Simulation summary

zincite (zinc monoxide), sulfur–lithium defect pair (S(O)–Li(Zn)), charge 0, spin 1/2, about Cs symmetry, nucleus: Zn with 3 O at 1.94 to 1.95 Å and 1 S at 2.28 Å, 2.28 Å from the atom with the most spin, mean of 2 alike by DD-PBE0 on HSE06 geometries (remark: this charge is never the stable one) -> ⁶⁷Zn electric quadrupole coupling e²qQ/h 17.4 MHz, ∫(ρ↑ − ρ↓) dV over the atom's Voronoi cell 0.013 electrons